MnFe₂Co₄Ni₅ (space group Pmm2) (biaxial ε_∥ = +0.8%, (001) plane) was studied in PBE, where its density of states N(E) averaged over approximately E_F ± 0.4 eV equals 1.012 states/eV per atom, its spin polarization near E_F equals -37.87 %, its maximum atom-resolved spin moment equals 3.079 μ_B, its E(ε) − E(0) equals 0.922 meV atom⁻¹ and its average in-plane stress (tensile positive) equals 1.690 GPa.

AlB₅P₆ (space group Amm2) was studied in GFN1-xTB (tight binding), where its density of states N(E) averaged over approximately E_F ± 0.4 eV equals 0.098 states/eV per atom.

Within PBE, W2MoS9 (space group Cmmm) is found to have a density of states N(E) averaged over approximately E_F ± 0.4 eV of 0.618 states/eV per atom.

SnZrNb2S8 (space group P3m1) (+1.6% biaxial strain in the (0001) plane, other dimensions held) was studied in r2SCAN+D3(BJ)+SOC, where its density of states N(E) averaged over approximately E_F ± 0.4 eV equals 0.356 states/eV per atom.

Within PBE, Hg-1223 (HgBa₂Ca₂Cu₃O₈) (remark: doubtful) is found to have a density of states N(E) averaged over approximately E_F ± 0.4 eV of 0.152 states/eV per atom.

Within revPBE, CuZnO₂ (space group P3m1) is found to have a density of states N(E) averaged over approximately E_F ± 0.4 eV of 0.697 states/eV per atom.

NbW₃S₂Se₆ (space group Pm) was studied in PBEsol, where its density of states N(E) averaged over approximately E_F ± 0.4 eV equals 0.262 states/eV per atom.

B2 MnPd (space group Pm-3m) was studied in PBE, where its density of states N(E) averaged over approximately E_F ± 0.4 eV equals 0.593 states/eV per atom and its maximum atom-resolved spin moment equals 3.892 μ_B. In experiments on MnPd (CuAuI type, P4/mmm), the ordered moment is 4.4 μB (for Mn, 298 K, neutron diffraction).

NbSi₇C₄Ge₄ (space group P3m1) was studied in LDA, where its density of states N(E) averaged over approximately E_F ± 0.4 eV equals 0.298 states/eV per atom.

La₂Ru₃Fe₃Si₄ (space group P2/m) ([010] axis strained uniaxially by -1%) was studied in PBEsol, where its density of states N(E) averaged over approximately E_F ± 0.4 eV equals 0.847 states/eV per atom, its spin polarization near E_F equals -41.92 %, its maximum atom-resolved spin moment equals 1.361 μ_B and its tension-positive uniaxial stress equals -1.601 GPa.

Within vdW-DF-cx, Chevrel-phase NaMo₆Se₈ is found to have a density of states N(E) averaged over approximately E_F ± 0.4 eV of 0.548 states/eV per atom.

Co₃NiSi₈ (space group I4/mmm) (biaxial ε_∥ = -1%, (001) plane) was studied in PBE, where its density of states N(E) averaged over approximately E_F ± 0.4 eV equals 0.266 states/eV per atom, its E(ε) − E(0) equals 1.831 meV atom⁻¹ and its average in-plane stress (tensile positive) equals -2.088 GPa.

Zr₄GeSb₇ (space group Pm) (+1.6% (001) biaxial strain, out-of-plane dimension fixed) was studied in PBEsol, where its density of states N(E) averaged over approximately E_F ± 0.4 eV equals 0.322 states/eV per atom and its average in-plane stress (tensile positive) equals 3.466 GPa.

Within PBE+D3(BJ), ordered SnS₀.₂₅Se₁.₇₅ (space group P3m1) (remark: doubtful) is found to have a density of states N(E) averaged over approximately E_F ± 0.4 eV of 0.390 states/eV per atom.

Within PBE, SrSiSb (space group R3) (at a pressure of 0.5 GPa) is found to have a density of states N(E) averaged over approximately E_F ± 0.4 eV of 0.428 states/eV per atom.

delta3-molybdenum mononitride ([0001] axis strained uniaxially by +1.5%) was studied in PBE, where its density of states N(E) averaged over approximately E_F ± 0.4 eV equals 0.427 states/eV per atom.

Within RPBE, FeCo2S4 (space group Fd-3m) is found to have a density of states N(E) averaged over approximately E_F ± 0.4 eV of 0.798 states/eV per atom, a G_Hill of 47.96 GPa, a Young's modulus (Voigt–Reuss–Hill average) of 128.6 GPa, a C11 of 200.1 GPa, a C12 of 102.2 GPa and a C44 of 47.32 GPa.

Within r2SCAN, Ta₄AlTe₄Se₄ (space group F4̄3m) (remark: doubtful) is found to have a density of states N(E) averaged over approximately E_F ± 0.4 eV of 0.404 states/eV per atom.

Within PBEsol, Mn₂Fe₂PdNi₁₁ (space group Amm2) is found to have a density of states N(E) averaged over approximately E_F ± 0.4 eV of 0.844 states/eV per atom, a spin polarization near E_F of -22.02 % and a maximum atom-resolved spin moment of 3.286 μ_B.

Within PBEsol, Pt2Si (space group Pnma) is found to have a density of states N(E) averaged over approximately E_F ± 0.4 eV of 0.165 states/eV per atom.

Within PBEsol, Ge4SSe7 (space group P3m1) is found to have a density of states N(E) averaged over approximately E_F ± 0.4 eV of 0.303 states/eV per atom.

Within r2SCAN+D4, InB₂As₃ (space group P6̄m2) (at a pressure of 4 GPa) is found to have a density of states N(E) averaged over approximately E_F ± 0.4 eV of 0.269 states/eV per atom.

NaC12 (space group P6/mmm) was studied in GFN1-xTB (tight binding), where its density of states N(E) averaged over approximately E_F ± 0.4 eV equals 0.111 states/eV per atom.

Within PBEsol, RuNb₂N₃ (space group P6̄2m) is found to have a density of states N(E) averaged over approximately E_F ± 0.4 eV of 0.747 states/eV per atom.